| Formula | Space group | System | Theory | Remark | Result | observed |
|---|---|---|---|---|---|---|
| Zn2STe | R3m | - | PET-MAD-S 1.6 (machine-learned potential) | - | lowest Γ-point phonon frequency excluding acoustic modes (imaginary reported as negative) 38.95 cm^-1 | - |
| BaCd3O4 | Cmmm | - | DFT (PBEsol) | - | ΔH_f -1.27 eV per atom | - |
| InPO4 | Cmmm | [010], [100] shear strain component = +5.4% | SevenNet-l3i5 (machine-learned potential) | - | lowest Γ-point phonon frequency excluding acoustic modes (imaginary reported as negative) -112.0 cm^-1 | - |
| Zr2TaSi2 | P4/mbm | - | hybrid DFT (HSE06) | - | DOS within ~0.2 eV of E_F 0.300 states/eV per atom | - |
| Zr4C3N | P4/mmm | - | DFT (r2SCAN) | - | ρ 6.715 g cm⁻³; mean NN distance 2.323 Å; a-axis lattice constant 3.309 Å; unit-cell parameter c 9.374 Å; mean distance d_avg of the 6 nearest atoms from the Zr site 2.341 Å | - |
| ScNiCuAl | F-43m | - | SCAN | - | volume per atom 13.9 Å3/atom | - |
| La2Hf2O7 | C2/m | at the lattice parameters of La2Ti2O7 | AM05 | - | calculated electronic band gap 3.97 eV | La2Hf2O7 (amorphous): optical gap 5.43 eV (film, indirect, annealed at 850 C, transmittance Tauc plot) |
| RuRh3 | Pmmm | - | PET-MAD-S 1.6 (machine-learned potential) | without LO-TO splitting | ω_max(Γ) 223 cm^-1 | - |
| CoRh2Pt | I-4m2 | on the lattice of RuRh2Pt | DFT (r2SCAN) | - | lowest Γ-point phonon frequency excluding acoustic modes (imaginary reported as negative) 113.7 cm^-1 | - |
| Cs2Rb2BeP2 | R-3m | - | DFT (PBEsol) | doubtful | total (electronic + ionic) dielectric constant 9.2 | - |
| CdCu2SiSe4 | I-42m | - | DFT-LDA | - | average electron effective mass 0.06 m₀ | - |
| TaMoNb4W6 | I4/mmm | - | SG4 | - | DOS within ~0.4 eV of E_F 0.580 states/eV per atom; G_VRH 104.4 GPa; Young's modulus (Voigt–Reuss–Hill average) 276.5 GPa; enthalpy of mixing ΔH_mix from the P4/mmm end members TaNb2W3 and MoNb2W3 -0.659 meV per atom; polycrystalline Poisson's ratio ν (Hill average) 0.324; longitudinal acoustic velocity (polycrystalline average) 5.204 km s⁻¹ | - |